DFT results

According to DFT-r2SCAN, the La2MgO4(1 3 1) surface (space group Cmce, orthorhombic) has a surface energy γ of 1.1 J m-2.